First-principles data

Crystal & Space group & System & Method & Remark & Result \\
\hline
Chevrel-phase Mo$_{6}$PbS$_{8}$ & - & biaxial ε$_{∥}$ = +1.5%, (0001) plane & DFT-LDA & doubtful & density of states within about 0.4 eV of the Fermi level 0.490 states/eV per atom \\
V$_{2}$W$_{2}$Se$_{7}$Te & P3m1 & keeping the Ta$_{2}$W$_{2}$Se$_{7}$Te lattice & PBE+D3(BJ) & - & density of states within about 0.4 eV of the Fermi level 0.308 states/eV per atom; spin polarisation near the Fermi level -25.13 %; largest spin moment on one atom 0.918 μB \\